Computed values

At the r²SCAN level, rhombohedral Hf2V3Ru in R-3m shows a Fermi-level DOS projected onto Hf 5d orbitals (per eV per Hf atom) of 0.63, a Fermi-level DOS projected onto V 3d orbitals (per eV per V atom) of 0.81 and a Fermi-level DOS projected onto Ru 4d orbitals (per eV per Ru atom) of 0.16.